RhNbSi in F-43m, cubic by HLE17 => average electron effective mass 0.16 m_0
AgLaCs2I6 in P-3m1, trigonal by optB88-vdW => average electron effective mass 0.93 m_0
ordered BeBr1.5I0.5 in Cm, monoclinic by rVV10 => average electron effective mass 0.38 m_0
ordered Hf0.5Zr0.5GeO4 in Cmmm, orthorhombic by PBEsol => average electron effective mass 0.35 m_0
ordered SrSe0.6S0.2Te0.2 in Cm, monoclinic by PBEsol (remark: doubtful) => average electron effective mass 0.37 m_0
RhLuF6 in R-3, rhombohedral by rev-vdW-DF2 (remark: doubtful) => average electron effective mass 2.10 m_0
ordered Mg0.25Zn0.75Se0.75Te0.25 in Amm2, orthorhombic by LDA => average electron effective mass 0.11 m_0
Ca4PBiCl2 in P2/m, monoclinic by r²SCAN+D3(BJ)-ATM => average electron effective mass 0.41 m_0